{"compound": "GeLi4O6Si", "space_group": "Pmn21, No. 31", "method": "r2SCAN", "mean atomic volume [Å³ per atom]": 10}
{"compound": "C8Ca2Ta4Zr3", "space_group": "P-3m1, No. 164", "method": "r2SCAN", "mean atomic volume [Å³ per atom]": 13}
{"compound": "B8Cd3O16Sr", "space_group": "P63, No. 173", "method": "r2SCAN", "mean atomic volume [Å³ per atom]": 9}
{"compound": "As6CdO24Ti4", "space_group": "P-1, No. 2", "method": "r2SCAN", "mean atomic volume [Å³ per atom]": 14}